At the SevenNet-l3i5 (machine-learned potential) level, ordered In<sub>0.5</sub>Ga<sub>0.5</sub>AlO<sub>3</sub> in R3 (+1.6% strain along the [0001] axis, no transverse cell relaxation) shows an energy relative to the unstrained cell of 2.499 meV/atom and a uniaxial stress, positive in tension of 4.908 GPa. According to BKS (force field), SiO2 in P6222 (+0.5% uniaxial strain along [0001]) has an energy relative to the unstrained cell of 0.112 meV/atom and a uniaxial stress, positive in tension of 0.522 GPa. According to Stillinger-Weber (force field), zinc-blende GaN in F-43m (+1.5% uniaxial strain along [111]) has an energy relative to the unstrained cell of 2.477 meV/atom and a uniaxial stress, positive in tension of 4.634 GPa. At the PET-OMAD-S (machine-learned potential) level, Cd3TeS2 in Cmc21 (+3.6% uniaxial strain along [100]) shows an energy relative to the unstrained cell of 4.804 meV/atom and a uniaxial stress, positive in tension of 1.574 GPa. According to DFT-PBE, TaZn2 in P63/mmc (-1% biaxial strain in the (0001) plane) has an energy relative to the unstrained cell of 3.096 meV/atom and a mean in-plane stress, positive in tension of -3.069 GPa. At the DFT-PBE level, magnesium germanium nitride in P3m1 (under uniaxial strain of -1.6% in the [0001] direction) shows an energy relative to the unstrained cell of 2.610 meV/atom and a uniaxial stress, positive in tension of -3.858 GPa. At the PET-MAD-S 1.6 (machine-learned potential) level, Zr<sub>4</sub>CAs<sub>4</sub> in I4/mmm (ε<sub>biax</sub> = +3% in the (001) plane) shows an energy relative to the unstrained cell of 21.48 meV/atom and a mean in-plane stress, positive in tension of 4.367 GPa. According to DFT-PBE, ordered Sn<sub>0.5</sub>Ge<sub>0.5</sub>O<sub>2</sub> in Cmmm (ε<sub>biax</sub> = -2% in the (001) plane) has an energy relative to the unstrained cell of 9.150 meV/atom and a mean in-plane stress, positive in tension of -6.459 GPa.